First-principles data

* monoclinic YHOSe in P21/m, -4.5% (001) biaxial strain: HSE lowest zone-center optical phonon frequency (negative if imaginary) 90.77 cm-1
* rhombohedral NiRhF6 in R-3: r²SCAN lowest zone-center optical phonon frequency (negative if imaginary) 149.3 cm-1
* rhombohedral germanium diselenide in R-3m: r²SCAN+D3(BJ) (remark: doubtful: it relaxed to a cell whose proportions differ from the given one's by over 8%) lowest zone-center optical phonon frequency (negative if imaginary) 99.10 cm-1
* CoPtNi2 in P4/mmm: SevenNet-0 (machine-learned potential) lowest zone-center optical phonon frequency (negative if imaginary) 109.2 cm-1